## RhTiP in P-62m
PBEsol results
elastic constant C33: 325.3 GPa
elastic constant C44: 112.2 GPa
Poisson's ratio (Hill average): 0.295
longitudinal speed of sound in a polycrystal: 7.017 km/s
transverse speed of sound in a polycrystal: 3.786 km/s
elastic Debye temperature: 528.6 K

## Rh$_{2}$RuZr$_{3}$ in P-3m1, (10-10) facet, 8.0 Å film
PBEsol results
work function: 3.72 eV

## Zn$_{4}$CdS$_{3}$Te$_{2}$ in Imm2, (010) facet, 8.1 Å film
PBEsol results
ionization potential: 4.88 eV

## Mg3Pt12Ag in P4/mmm, neutral Mg-on-Pt antisite (site 3 of 5), 32-atom cell, from the pure elements
PBEsol results
formation energy: -0.66 eV

## SnAgFrF$_{6}$ in P312
r2SCAN results
elastic constant C44: 9.54 GPa
Poisson's ratio (Hill average): 0.400
longitudinal speed of sound in a polycrystal: 2.466 km/s
transverse speed of sound in a polycrystal: 1.005 km/s
elastic Debye temperature: 120.1 K

## Y$_{6}$Sb$_{2}$AsTe$_{3}$ in P-1
r2SCAN results
density of states within about 0.4 eV of the Fermi level: 0.355 states/eV per atom

## YLa$_{3}$Ba$_{4}$Te$_{8}$ in R-3m, neutral Ba vacancy (site 2 of 2), 32-atom cell
r2SCAN results
mean outward shift of the defect site's first shell of neighbours: -0.015 Å
largest shift of a host atom: 0.030 Å

## SrB$_{2}$C$_{2}$ in P4/mbm, (100) facet, 10.8 Å film
HSE06 results
calculated smallest direct gap: 1.656 eV

## ZnMg$_{4}$Ca$_{2}$ in R-3m, (0001) facet, 14.8 Å film
PBEsol+D3(BJ) results
density of states within about 0.2 eV of the Fermi level: 0.728 states/eV per atom

## Co2Ge3O8 in C2/m
HISS results
calculated widest gap near the Fermi level: 5.122 eV
calculated gap between filled and empty levels: 5.122 eV
largest spin moment on one atom: 2.676 μB

## Hg$_{3}$BeTe$_{2}$S$_{2}$ in Cmm2
HSE06 results
calculated band gap: 0.81 eV

## AlGaAsSb in P1
LDA results
calculated gap between filled and empty levels: 0.199 eV

## NiLa$_{2}$S in Cmcm, (001) facet, 8.2 Å film
HSE06 results
work function: 2.63 eV

## Nb$_{3}$ZrCN$_{3}$ in P3m1, neutral C vacancy, 32-atom cell, from the pure elements
HSE06 results
remark: doubtful: it includes the strain energy of another functional's geometry
formation energy: 1.51 eV

## In$_{8}$Cu$_{2}$AuAg in I4/mmm
PBEsol results
calculated band gap: 0.00 eV

## InTi$_{3}$S$_{6}$ in P-3m1
MS-PBEl results
density of states within about 0.4 eV of the Fermi level: 0.355 states/eV per atom

## Cd$_{2}$KF$_{5}$ in Immm
HSE06 results
formation energy: -2.44 eV per atom

## Ga$_{2}$YSb in P4/mmm, neutral H at an interstitial site, 32-atom cell
PBEsol results
density of states within about 0.4 eV of the Fermi level: 0.355 states/eV per atom

## Ga$_{2}$S$_{3}$ in Cmc2$_{1}$
LDA results
remark: doubtful: it includes the strain energy of another functional's geometry
formation energy: -0.72 eV per atom
measured: Ga2S3 (Cc): formation enthalpy -516.3 kJ/mol (298 K)

## Al$_{6}$Cu$_{2}$CoRh in P3m1, (11-20) facet, 6.1 Å film
HSE03 results
calculated band gap: 0.00 eV

## Ni$_{2}$CaO$_{5}$ in Pmmn
PBEsol results
density of states within about 0.4 eV of the Fermi level: 0.536 states/eV per atom
spin polarisation near the Fermi level: -18.87 %
largest spin moment on one atom: 0.505 μB

## W$_{3}$V$_{3}$Ge$_{2}$ in R32, (10-10) facet, 3.9 Å film
HSE06 results
density of states within about 0.2 eV of the Fermi level: 0.577 states/eV per atom

## Sr3CaZn2 in P4/mmm
EV93 results
density of states within about 0.4 eV of the Fermi level: 0.887 states/eV per atom

## ZnAuMgBa in R3m, neutral Au vacancy, 32-atom cell, from the pure elements
PET-OMat-S (machine-learned potential) results
formation energy: 1.66 eV